Q: What does r2SCAN+rVV10 give for rhombohedral NaGeP (R3m, no. 160)?
A: The formation energy per atom is -0.36 eV/atom.

Task: estimate the DFT-r2SCAN result for a statistically disordered mixed crystal of TaₓSc₁₋ₓB₂ (x = 0.75) (P6/mmm, no. 191).
Answer: formation energy per atom -0.83 eV/atom

Q: What does r2SCAN+rVV10 give for a statistically disordered mixed crystal of CdGe(As₁₋ₓPₓ)₂ (x = 0.75) (I-42d, no. 122)?
A: The formation energy per atom is -0.15 eV/atom.

Q: What does r2SCAN+U give for cubic YMn₇O₁₂ (Im-3, no. 204)?
A: The formation energy per atom is -2.25 eV/atom.

Q: What does r2SCAN+rVV10 give for rhombohedral AgSn₂Te₄ (R-3m, no. 166)?
A: The formation energy per atom is -0.20 eV/atom.

Q: What does r2SCAN+U give for a statistically disordered mixed crystal of (NiₓMg₁₋ₓ)₂V₂O₇ (x = 0.625) (P2₁/c, no. 14)?
A: The formation energy per atom is -2.25 eV/atom.

Task: estimate the DFT-r2SCAN result for a random alloy of Y0.208Sc1.792O3 (Ia-3).
Answer: formation energy per atom -3.85 eV/atom

Task: estimate the r2SCAN+U result for a random alloy of Zn0.625Mg0.375V2O4 (I41/a).
Answer: formation energy per atom -2.48 eV/atom

Experiment gives CdGeP2 (I-42d) a formation enthalpy of -97.2 kJ/mol, or -0.252 eV/atom.
Task: estimate the DFT-r2SCAN result for chalcopyrite cadmium germanium phosphide.
Answer: formation energy per atom -0.17 eV/atom

Task: estimate the r2SCAN+rVV10 result for trigonal zirconium molybdate (P-3m1, no. 164).
Answer: formation energy per atom -2.53 eV/atom

Task: estimate the r2SCAN+rVV10 result for a statistically disordered mixed crystal of InP₁₋ₓAsₓ (x = 0.111) (F-43m, no. 216).
Answer: formation energy per atom -0.35 eV/atom

Q: What does r2SCAN+rVV10 give for a random alloy of Cd0.371Mg0.629Te (F-43m)?
A: The formation energy per atom is -0.84 eV/atom.

Task: estimate the r2SCAN+U result for BaMn3O6 (C2/m).
Answer: formation energy per atom -2.22 eV/atom

Task: estimate the DFT-r2SCAN result for tetragonal Sr₄Fe₃RuO₁₂ (P4/mmm, no. 123).
Answer: formation energy per atom -2.25 eV/atom

Task: estimate the r2SCAN+U result for a statistically disordered mixed crystal of Ni₁.₁₆₇Zn₁.₈₃₃V₂O₈ (Cmce, no. 64).
Answer: formation energy per atom -2.01 eV/atom

Q: What does DFT-r2SCAN give for monoclinic Ti₅S₈ (C2/m, no. 12)?
A: The formation energy per atom is -1.61 eV/atom.

Q: What does DFT-r2SCAN give for trigonal RhSn₄ (P3₁21, no. 152)?
A: The formation energy per atom is -0.22 eV/atom.

Q: What does r2SCAN+rVV10 give for a statistically disordered mixed crystal of MoₓNb₁₋ₓSe₂ (x = 0.75) (R3m, no. 160)?
A: The formation energy per atom is -0.81 eV/atom.

Task: estimate the DFT-r2SCAN result for K4ThMo4O16 (I41/a).
Answer: formation energy per atom -2.50 eV/atom

Q: What does r2SCAN+U give for 2H-silver nickelate (P6₃/mmc, no. 194)?
A: The formation energy per atom is -0.76 eV/atom.

Task: estimate the DFT-r2SCAN result for monoclinic Ta₂Mo₂C₃ (C2/m, no. 12).
Answer: formation energy per atom -0.41 eV/atom

Task: estimate the DFT-r2SCAN result for a statistically disordered mixed crystal of Sr₃V₀.₅P₁.₅O₈ (R-3m, no. 166).
Answer: formation energy per atom -3.15 eV/atom

Task: estimate the DFT-r2SCAN result for half-Heusler MgCuSb (F-43m).
Answer: formation energy per atom -0.34 eV/atom

Q: What does DFT-r2SCAN give for monoclinic FeSbTe (P2₁/c, no. 14)?
A: The formation energy per atom is -0.01 eV/atom.